First-principles data

PET-OMat-S (machine-learned potential) gives tetragonal Au4Pd2Sr in I4/mmm (remark: without LO-TO splitting) a top zone-centre optical mode of 196 cm⁻¹.

rVV10 predicts that tetragonal Bi2Cu2O2SSe in P4mm (remark: without LO-TO splitting) has a top zone-centre optical mode of 408 cm⁻¹.